Formula, System, Theory, Remark, Solution energy (taking up rock-salt BaO and giving off monoclinic HfO2) [eV per Ba], Change on doping in the vacuum-level step (face near the dopants minus far face) [eV]
a free-standing (101) film of 6 cation layers cut from tetragonal (P42/nmc) HfO2, "indexed on a 3.6 × 3.6 × 5.2 Å cell, bare, doped with 1 Ba for Hf and 1 O vacancy per 45 Å² cell, dopants in the outermost cation layer", r2SCAN+rVV10, not checked against measurements; the doped film is only metastable, -2.018, -1.28